Task: estimate the r²SCAN on HSE06 geometries result for tantalum substituting for hafnium in hafnium(IV) oxide (HfO₂) [Pca2₁, no. 29] (charge -2, spin 1/2, about C1 symmetry, nucleus: Hf with 7 O at 2.05 to 2.44 Å, 3.09 Å from the atom with the most spin) (remark: this charge is never the stable one; the electron may be partly the host's own).
Answer: net spin on the atom (in its Voronoi cell) 0.086 electrons

Task: estimate the HSE06 result for iridium substituting for silicon in beta-trisilicon tetranitride (charge -1, spin 1, about Cs symmetry, nucleus: Si with 4 N at 1.66 to 1.73 Å, 3.17 Å from the atom with the most spin) (remark: the ground state is unsure).
Answer: net spin on the atom (in its Voronoi cell) 0.021 electrons, net s spin on the atom (in its PAW sphere) 0.001 electrons, net p spin on the atom (in its PAW sphere) 0.005 electrons and net d spin on the atom (in its PAW sphere) 0.008 electrons

Task: estimate the DD-PBE0 on HSE06 geometries result for a fluorine–yttrium defect pair (F_{O}–Y_{Hf}) in hafnon (hafnium(IV) silicate) (charge -1, spin 1/2, about Cs symmetry, nucleus: Y with 7 O at 2.20 to 2.37 Å and 1 F at 2.34 Å, part of the defect, 4.19 Å from the atom with the most spin) (remark: this charge is never the stable one).
Answer: net spin on the atom (in its Voronoi cell) 0.000 electrons

Task: estimate the HSE06 result for a magnesium–tantalum defect pair (Mg_{Zr}–Ta_{Zr}) in monoclinic zirconium(IV) oxide [P2₁/c, no. 14] (charge -2, spin 1/2, about C1 symmetry, nucleus: Zr with 7 O at 1.98 to 2.37 Å, 3.87 Å from the atom with the most spin).
Answer: net spin on the atom (in its Voronoi cell) 0.030 electrons, net s spin on the atom (in its PAW sphere) 0.003 electrons and net d spin on the atom (in its PAW sphere) 0.024 electrons

Q: What does HSE06 give for a selenium–tellurium defect pair (Se_{Si}–Te_{Si}) in elemental silicon (Si) (charge +1, spin 1/2, about C3v symmetry, nucleus: Si with 4 Si at 2.35 to 2.36 Å, 3.87 Å from the atom with the most spin, mean of 3 alike) (remark: probably depends on the cell's size; sensitive to the k-mesh)?
A: The net spin on the atom (in its Voronoi cell) is 0.010 electrons, the net s spin on the atom (in its PAW sphere) is 0.002 electrons and the net p spin on the atom (in its PAW sphere) is 0.001 electrons.

Q: What does r²SCAN on HSE06 geometries give for Al on Si's site next to Zr on Si's site in alpha-quartz SiO2 [P3221] (charge 0, spin 1/2, about C1 symmetry, nucleus: Si with 4 O at 1.60 to 1.62 Å, 5.45 Å from the atom with the most spin) (remark: HSE06, which gave the structure, may spread the hole too far)?
A: The net spin on the atom (in its Voronoi cell) is 0.000 electrons.

Task: estimate the r²SCAN on HSE06 geometries result for selenium substituting for carbon in 4H-carborundum [P6₃mc, no. 186] (4H polytype, charge +1, spin 1/2, on the hexagonal site of C, about Cs symmetry, nucleus: Se with 4 Si at 2.24 to 2.35 Å, part of the defect, 2.35 Å from the atom with the most spin).
Answer: net spin on the atom (in its Voronoi cell) 0.020 electrons

Q: What does DD-PBE0 on HSE06 geometries give for zinc substituting for lanthanum in hexagonal lanthanum sesquioxide (charge 0, spin 1/2, about Cs symmetry, nucleus: La with 7 O at 2.31 to 2.70 Å, 2.7 Å from the atom with the most spin) (remark: a lower, rearranged state exists)?
A: The net spin on the atom (in its Voronoi cell) is 0.011 electrons.

Q: What does r²SCAN on HSE06 geometries give for a gallium–scandium defect pair (Ga_{Hf}–Sc_{Hf}) in ordered Hf₀.₅Zr₀.₅O₂ [Pc, no. 7] (polar orthorhombic phase, Hf and Zr in alternate (001) planes, charge -1, spin 1/2, about C1 symmetry, nucleus: Hf with 7 O at 2.03 to 2.26 Å, 3.75 Å from the atom with the most spin) (remark: this charge is never the stable one)?
A: The net spin on the atom (in its Voronoi cell) is -0.001 electrons.

Q: What does DD-PBE0 on HSE06 geometries give for Ga on Ge's site next to a vacancy of Ge in diamond-cubic Ge [Fd-3m] (at the measured lattice, charge -2, spin 1/2, about Cs symmetry, nucleus: Ge with 4 Ge at 2.45 Å, 4.29 Å from the atom with the most spin, mean of 2 alike) (remark: probably depends on the cell's size; sensitive to the k-mesh)?
A: The net spin on the atom (in its Voronoi cell) is 0.017 electrons.

Task: estimate the HSE06 result for O on P's site next to a vacancy of Ga in zinc-blende GaP [F-43m] (charge 0, spin 1, about C3v symmetry, nucleus: Ga with 4 P at 2.36 to 2.37 Å, 4.6 Å from the atom with the most spin, mean of 6 alike).
Answer: net spin on the atom (in its Voronoi cell) -0.001 electrons, net s spin on the atom (in its PAW sphere) -0.001 electrons, net p spin on the atom (in its PAW sphere) -0.002 electrons and net d spin on the atom (in its PAW sphere) 0.001 electrons

Q: What does HSE06 give for a substitutional platinum dopant in carbon (C) [Fd-3m, no. 227] (charge +1, spin 1/2, about C3v symmetry, nucleus: Pt with 7 C at 1.86 to 2.52 Å, part of the defect, 1.86 Å from the atom with the most spin)?
A: The net spin on the atom (in its Voronoi cell) is 0.233 electrons, the net p spin on the atom (in its PAW sphere) is 0.054 electrons and the net d spin on the atom (in its PAW sphere) is 0.121 electrons.

Q: What does HSE06 give for a silver–fluorine defect pair (Ag_{Zn}–F_{O}) in zinc monoxide (ZnO) (charge +1, spin 1/2, about Cs symmetry, nucleus: Ag with 3 O at 2.05 to 2.14 Å, part of the defect and with the most spin)?
A: The net spin on the atom (in its Voronoi cell) is 0.426 electrons, the net s spin on the atom (in its PAW sphere) is -0.003 electrons, the net p spin on the atom (in its PAW sphere) is 0.004 electrons and the net d spin on the atom (in its PAW sphere) is 0.409 electrons.

Task: estimate the PBEsol on HSE06 geometries result for a silicon–nitrogen defect pair (Si_{Al}–Nᵢ) in aluminium nitride (AlN) (charge +1, spin 1/2, about Cs symmetry, nucleus: Al with 4 N at 1.87 to 1.89 Å, 4.21 Å from the atom with the most spin, mean of 2 alike).
Answer: net spin on the atom (in its Voronoi cell) 0.002 electrons

Task: estimate the r²SCAN on HSE06 geometries result for an aluminum–zirconium defect pair (Al_{Y}–Zr_{Y}) in cubic yttrium sesquioxide [Ia-3, no. 206] (charge 0, spin 1/2, on the Y site with 6 O at a mean 2.28 Å and the Y site with 6 O at a mean 2.28 Å, about C1 symmetry, nucleus: Y with 6 O at 2.24 to 2.42 Å, with the most spin).
Answer: net spin on the atom (in its Voronoi cell) 0.194 electrons

Task: estimate the HSE06 result for a tin–vacancy defect pair (Sn_{In}–V_{P}) in indium monophosphide (InP) (charge +1, spin 1/2, about Cs symmetry, nucleus: In with 4 P at 2.55 to 2.57 Å, 7.27 Å from the atom with the most spin, mean of 2 alike) (remark: this charge is never the stable one).
Answer: net spin on the atom (in its Voronoi cell) 0.012 electrons, net s spin on the atom (in its PAW sphere) 0.003 electrons, net p spin on the atom (in its PAW sphere) 0.007 electrons and net d spin on the atom (in its PAW sphere) 0.002 electrons

Task: estimate the HSE06 result for Fe on Ga's site next to interstitial N in wurtzite GaN [P63mc] (charge -1, spin 3/2, about Cs symmetry, nucleus: Fe with 5 N at 1.91 to 2.10 Å, part of the defect and with the most spin).
Answer: net spin on the atom (in its Voronoi cell) 3.069 electrons, net s spin on the atom (in its PAW sphere) 0.020 electrons, net p spin on the atom (in its PAW sphere) 0.057 electrons and net d spin on the atom (in its PAW sphere) 2.922 electrons